Formula  Space group  System  Theory  Remark  Result
infinite-layer PrNiO<sub>2</sub>  -  -  HSEsol  -  net magnetic moment 0.7 μB per atom
BaCoSe2O8  R-3  spins up-up-down  hybrid DFT (HSE06)  -  calculated band gap 3.9 eV
tetragonal perovskite SrHfO<sub>3</sub>  -  +1.5% [110] uniaxial strain, lateral dimensions fixed  hybrid DFT (HSE06)  doubtful: two programs disagree under PBEsol  hole mass (harmonic mean over directions) 2.028 m_e
cubic Co<sub>2</sub>AlGe  Fm-3m  -  BEEF-vdW  -  elastic Debye temperature 469.5 K